Computed values

[r2SCAN] SrAsO3 [#1]: root-mean-square displacement of Sr along one axis at 298 K = 0.112 Å, root-mean-square displacement of As along one axis at 298 K = 0.103 Å, root-mean-square displacement of O along one axis at 298 K = 0.135 Å
[r2SCAN+rVV10] AlIrBr6 [C2]: root-mean-square displacement of Al along one axis at 298 K = 0.107 Å, root-mean-square displacement of Ir along one axis at 298 K = 0.092 Å, root-mean-square displacement of Br along one axis at 298 K = 0.115 Å
[r2SCAN] monosodium phosphoramidate [#173]: root-mean-square displacement of Na along one axis at 298 K = 0.112 Å, root-mean-square displacement of P along one axis at 298 K = 0.085 Å, root-mean-square displacement of O along one axis at 298 K = 0.107 Å, root-mean-square displacement of N along one axis at 298 K = 0.098 Å, root-mean-square displacement of H along one axis at 298 K = 0.150 Å
[r2SCAN+rVV10] Ag2Ga2Te3S [#5]: root-mean-square displacement of Ag along one axis at 298 K = 0.175 Å, root-mean-square displacement of Ga along one axis at 298 K = 0.119 Å, root-mean-square displacement of Te along one axis at 298 K = 0.123 Å, root-mean-square displacement of S along one axis at 298 K = 0.122 Å
[r2SCAN+rVV10] AgAlP2S6 [#5]: root-mean-square displacement of Ag along one axis at 298 K = 0.190 Å, root-mean-square displacement of Al along one axis at 298 K = 0.103 Å, root-mean-square displacement of P along one axis at 298 K = 0.092 Å, root-mean-square displacement of S along one axis at 298 K = 0.106 Å
[r2SCAN+rVV10] NaLiPb2Br6 [#146]: root-mean-square displacement of Na along one axis at 298 K = 0.175 Å, root-mean-square displacement of Li along one axis at 298 K = 0.211 Å, root-mean-square displacement of Pb along one axis at 298 K = 0.167 Å, root-mean-square displacement of Br along one axis at 298 K = 0.178 Å
[r2SCAN+U] wolframite-type MnMoO4 [P2/c]: root-mean-square displacement of Mn along one axis at 298 K = 0.082 Å, root-mean-square displacement of Mo along one axis at 298 K = 0.067 Å, root-mean-square displacement of O along one axis at 298 K = 0.085 Å
[r2SCAN] TiSn(PO4)2 [P21/m]: root-mean-square displacement of Ti along one axis at 298 K = 0.078 Å, root-mean-square displacement of Sn along one axis at 298 K = 0.104 Å, root-mean-square displacement of P along one axis at 298 K = 0.079 Å, root-mean-square displacement of O along one axis at 298 K = 0.101 Å
[r2SCAN] NaC2O3N2H3 [P21/m]: root-mean-square displacement of Na along one axis at 298 K = 0.139 Å, root-mean-square displacement of C along one axis at 298 K = 0.133 Å, root-mean-square displacement of O along one axis at 298 K = 0.145 Å, root-mean-square displacement of N along one axis at 298 K = 0.129 Å, root-mean-square displacement of H along one axis at 298 K = 0.194 Å
[r2SCAN+rVV10] InAlSe3 [#36]: root-mean-square displacement of In along one axis at 298 K = 0.119 Å, root-mean-square displacement of Al along one axis at 298 K = 0.112 Å, root-mean-square displacement of Se along one axis at 298 K = 0.110 Å
[r2SCAN] BaCu2SiSeS3 [#1]: root-mean-square displacement of Ba along one axis at 298 K = 0.119 Å, root-mean-square displacement of Cu along one axis at 298 K = 0.157 Å, root-mean-square displacement of Si along one axis at 298 K = 0.101 Å, root-mean-square displacement of Se along one axis at 298 K = 0.116 Å, root-mean-square displacement of S along one axis at 298 K = 0.115 Å
[r2SCAN+U] BiMnWO6 [#9]: root-mean-square displacement of Bi along one axis at 298 K = 0.088 Å, root-mean-square displacement of Mn along one axis at 298 K = 0.076 Å, root-mean-square displacement of W along one axis at 298 K = 0.070 Å, root-mean-square displacement of O along one axis at 298 K = 0.091 Å
[r2SCAN+rVV10] CdBeTe2 [#8]: root-mean-square displacement of Cd along one axis at 298 K = 0.133 Å, root-mean-square displacement of Be along one axis at 298 K = 0.117 Å, root-mean-square displacement of Te along one axis at 298 K = 0.107 Å
[r2SCAN+rVV10] YAlSe3 [#36]: root-mean-square displacement of Y along one axis at 298 K = 0.108 Å, root-mean-square displacement of Al along one axis at 298 K = 0.111 Å, root-mean-square displacement of Se along one axis at 298 K = 0.113 Å
[r2SCAN] AgAsO2 [#5]: root-mean-square displacement of Ag along one axis at 298 K = 0.139 Å, root-mean-square displacement of As along one axis at 298 K = 0.101 Å, root-mean-square displacement of O along one axis at 298 K = 0.123 Å
[r2SCAN] Cd2ZnS3 [#44]: root-mean-square displacement of Cd along one axis at 298 K = 0.127 Å, root-mean-square displacement of Zn along one axis at 298 K = 0.117 Å, root-mean-square displacement of S along one axis at 298 K = 0.110 Å
[r2SCAN+rVV10] SnP2Se3S3 [#146]: root-mean-square displacement of Sn along one axis at 298 K = 0.109 Å, root-mean-square displacement of P along one axis at 298 K = 0.101 Å, root-mean-square displacement of Se along one axis at 298 K = 0.122 Å, root-mean-square displacement of S along one axis at 298 K = 0.120 Å
[r2SCAN] Ca5MnP4 [#8]: root-mean-square displacement of Ca along one axis at 298 K = 0.111 Å, root-mean-square displacement of Mn along one axis at 298 K = 0.098 Å, root-mean-square displacement of P along one axis at 298 K = 0.102 Å
[r2SCAN+rVV10] HfGeS4 [#36]: root-mean-square displacement of Hf along one axis at 298 K = 0.082 Å, root-mean-square displacement of Ge along one axis at 298 K = 0.093 Å, root-mean-square displacement of S along one axis at 298 K = 0.099 Å
[r2SCAN] Ag3NSeO3 [#161]: root-mean-square displacement of Ag along one axis at 298 K = 0.159 Å, root-mean-square displacement of N along one axis at 298 K = 0.133 Å, root-mean-square displacement of Se along one axis at 298 K = 0.111 Å, root-mean-square displacement of O along one axis at 298 K = 0.146 Å
[r2SCAN] silver bismuth tungstate [#82]: root-mean-square displacement of Ag along one axis at 298 K = 0.111 Å, root-mean-square displacement of Bi along one axis at 298 K = 0.096 Å, root-mean-square displacement of W along one axis at 298 K = 0.088 Å, root-mean-square displacement of O along one axis at 298 K = 0.113 Å
[r2SCAN+rVV10] Tl(NH3)2Cl [#15]: root-mean-square displacement of Tl along one axis at 298 K = 0.221 Å, root-mean-square displacement of N along one axis at 298 K = 0.214 Å, root-mean-square displacement of H along one axis at 298 K = 0.317 Å, root-mean-square displacement of Cl along one axis at 298 K = 0.193 Å
[r2SCAN] Mn2CoSb [#44]: root-mean-square displacement of Mn along one axis at 298 K = 0.093 Å, root-mean-square displacement of Co along one axis at 298 K = 0.125 Å, root-mean-square displacement of Sb along one axis at 298 K = 0.087 Å
[r2SCAN] AuF4 [#43]: root-mean-square displacement of Au along one axis at 298 K = 0.113 Å, root-mean-square displacement of F along one axis at 298 K = 0.157 Å